Calculated properties

* strontium hexafluorotitanate (SrTiF6), (110)-oriented slab, thickness t ≈ 9 Å (ordered-cell indices): HISS ionisation energy 10.46 eV
* ordered Cd0.6Hg0.4Se0.4Te0.6 [No. 8], neutral Cd vacancy (next to 1 Se and 3 Te), 30-atom supercell, elemental reference states: DFT-HSE06 (remark: doubtful: it includes the strain energy of another functional's geometry) energy of formation 3.49 eV
* VPtSe4 [No. 12], free-standing 2D crystal, number of layers: 1: HSE06+D3(BJ) (remark: doubtful: this k-mesh is coarse for a metal) ionisation energy 5.59 eV
* Pd2Al [No. 62], (001) face, film 7.8 angstroms in thickness: DFT-HSE06 (remark: doubtful: it includes the strain energy of another functional's geometry) E_surf 1.73 J m-2
* Sc5SbTe5 [P-1], neutral Te vacancy (site 3 of 3), 33-atom cell: DFT-PBEsol DOS near EF (about ±0.4 eV) 0.497 states/eV per atom
* Nb3IrPt2 [No. 123]: BLYP DOS near EF (about ±0.2 eV) 0.684 states/eV per atom
* ilmenite lithium niobate: optB88-vdW Hill shear modulus 40.79 GPa, E_VRH 105.2 GPa, elastic constant C11 210.6 GPa, elastic constant C12 99.51 GPa, elastic constant C13 18.91 GPa, elastic constant C33 118.9 GPa [measured: LiNbO3 (R3c): shear modulus 68 GPa, Young's modulus 170 GPa]
* Cs2Mn3Te4 [Ibam], Bi substituting for Te, 1 in 16: DFT-PBEsol (remark: not the ground state; doubtful: it relaxed to a cell whose proportions differ from the given one's by over 8%) energy of substitution 1.46 eV